## amorphous InGaZnO4 of low density (5.53 g/cm³), O atom (of a hydroxyl; neighbours In at 2.26 Å (which has 6 O), In at 2.30 Å (6 O), In at 2.46 Å (6 O); H at 0.970 Å; 0.97 Å from the defect) at interstitial H (charge -1; as a hydroxyl; nearest metals In at 2.5 Å, In at 2.7 Å, Zn at 2.7 Å, In at 2.7 Å and In at 2.9 Å)
LAK ΔSCF on r²SCAN geometries results
remark: a learned potential made the glass; metals trap two of the electrons, and in HSE06 such forms are almost never as stable as charge +1; includes a lasting rearrangement of the glass; without the cell's charged background, about 0.2 eV higher per unit of positive charge
O 1s BE shift vs. mean O BE of the defect-free film: 0.85 eV

## gas-phase dissociation Pt(acac) → Pt + acac, acac: acetylacetonato
PBE0-D3(BJ)//ωB97X-D3(BJ) results
remark: not checked against measurements; a ground state's spin is unsure
dissociation energy at 0 K: 2.85 eV